Computed values

PET-OMat-S (machine-learned potential) gives Rb2K2ZnBi2 (R-3m) (on the lattice of Cs2K2ZnBi2) an elastic constant C44 of 3.22 GPa, a Poisson's ratio (Hill average) of 0.247, a longitudinal speed of sound in a polycrystal of 2.079 km/s, a transverse speed of sound in a polycrystal of 1.205 km/s and an elastic Debye temperature of 107.1 K.

PET-MAD-S 1.6 (machine-learned potential) gives Li3PdGa2Al3 (P-62m) an elastic constant C44 of 37.11 GPa, a Poisson's ratio (Hill average) of 0.226, a longitudinal speed of sound in a polycrystal of 5.425 km/s, a transverse speed of sound in a polycrystal of 3.229 km/s and an elastic Debye temperature of 427.3 K.

Stillinger-Weber (force field) gives Hg3Zn3SSe5 (P3m1) an elastic constant C44 of 19.50 GPa, a Poisson's ratio (Hill average) of 0.327, a longitudinal speed of sound in a polycrystal of 3.709 km/s, a transverse speed of sound in a polycrystal of 1.879 km/s and an elastic Debye temperature of 215.0 K.

rev-vdW-DF2 predicts that AuCu3-type LuPd3 has an elastic constant C44 of 84.77 GPa, a Poisson's ratio (Hill average) of 0.309, a longitudinal speed of sound in a polycrystal of 4.415 km/s, a transverse speed of sound in a polycrystal of 2.320 km/s and an elastic Debye temperature of 302.5 K.

PET-MAD-S 1.6 (machine-learned potential) gives Ag2CdGeS4 (I-42m) an elastic constant C44 of 19.74 GPa, a Poisson's ratio (Hill average) of 0.377, a longitudinal speed of sound in a polycrystal of 3.991 km/s, a transverse speed of sound in a polycrystal of 1.771 km/s and an elastic Debye temperature of 209.2 K.

EAM (force field) gives Ta3Mo4 (I4/mmm) an elastic constant C44 of 100.7 GPa, a Poisson's ratio (Hill average) of 0.319, a longitudinal speed of sound in a polycrystal of 5.119 km/s, a transverse speed of sound in a polycrystal of 2.639 km/s and an elastic Debye temperature of 345.2 K.

PET-OMat-S (machine-learned potential) predicts that CuAu5Ga2Bi2 (P3m1) has an elastic constant C44 of 4.86 GPa, a Poisson's ratio (Hill average) of 0.426, a longitudinal speed of sound in a polycrystal of 2.488 km/s, a transverse speed of sound in a polycrystal of 0.891 km/s and an elastic Debye temperature of 106.2 K.

MACE-MPA-0 (machine-learned potential) predicts that CdCoO2 (P4/mmm) has an elastic constant C44 of 70.24 GPa, a Poisson's ratio (Hill average) of 0.310, a longitudinal speed of sound in a polycrystal of 6.080 km/s, a transverse speed of sound in a polycrystal of 3.191 km/s and an elastic Debye temperature of 462.6 K.

PET-OMat-S (machine-learned potential) gives MgNiGa (I4mm) (with the lattice vectors of MgPdGa) an elastic constant C44 of 43.38 GPa and a Poisson's ratio (Hill average) of 0.271.

PET-MAD-S 1.6 (machine-learned potential) gives Ti2Se (P63/mmc) an elastic constant C44 of 83.36 GPa, a Poisson's ratio (Hill average) of 0.245, a longitudinal speed of sound in a polycrystal of 6.099 km/s, a transverse speed of sound in a polycrystal of 3.543 km/s and an elastic Debye temperature of 451.3 K.

PET-OMAD-S (machine-learned potential) predicts that MgCu2SiSe4 (I-42m) has an elastic constant C44 of 33.42 GPa, a Poisson's ratio (Hill average) of 0.346, a longitudinal speed of sound in a polycrystal of 4.459 km/s, a transverse speed of sound in a polycrystal of 2.164 km/s and an elastic Debye temperature of 260.2 K.

PET-OMat-S (machine-learned potential) gives Hf3FeNi2 (P4/mmm) an elastic constant C44 of 45.80 GPa, a Poisson's ratio (Hill average) of 0.366, a longitudinal speed of sound in a polycrystal of 4.069 km/s, a transverse speed of sound in a polycrystal of 1.873 km/s and an elastic Debye temperature of 250.4 K.